DFT results

Crystal, Symmetry, System, Functional, Remark, Result
initially clean beta-Si3N4(10-10) with 3 O substituted for 2 N at each of 3.0 × 10¹⁴ sites/cm², -, "reaction 2 N(surface) + 3/2 O2(g) → 3 O(surface) + N2(g), 1.32 nm² cell", RPBE//r2SCAN+rVV10, "not checked against measurements; a rebuilt layer, which a real surface needn't reach; this coverage is unstable against its neighbours, or a lower structure was missed", mean reaction energy (from zero up to this coverage) -11.22 eV
bulk solid phase of NiCl2, R-3m, etch reaction NiCl2(s) + 2 Hhfac(g) → Ni(hfac)2(g) + 2 HCl(g), HSE06-D3(BJ)//r2SCAN+rVV10, only r2SCAN+rVV10 has a lab check's verdict; a structure isn't fully relaxed; another spin state is close in energy, overall reaction energy per atom removed 2.08 eV
"In(NMe2)3 adsorbed on hydroxylated bixbyite In2O3(111), with 3.4 bridging OH per nm²", -, "coverage 0.56 per nm², intact", r2SCAN+rVV10, "at best metastable, as a reacted form is lower in r2SCAN+rVV10; a bond of the surface opens", "shortest bond from adsorbate N to surface In 2.32 Å; shortest bond from adsorbate In to surface O 2.21 Å; shortest hydrogen bond (O-H···N, from the surface's H to the acceptor) 1.65 Å; largest change in In-N bond length on adsorption 0.188 Å; largest change in C-N bond length on adsorption 0.020 Å; largest change in C-H bond length on adsorption -0.014 Å"
"gaseous N,N'-dimethylacetamidine (HMe-amd)", -, "C atom (bonded to 3 H and N; the lower in binding energy of 2 such), isolated molecule", r2SCAN+rVV10, -, shortest bond length C-H 1.09 Å; longest bond length C-H 1.10 Å; bond length C-N 1.45 Å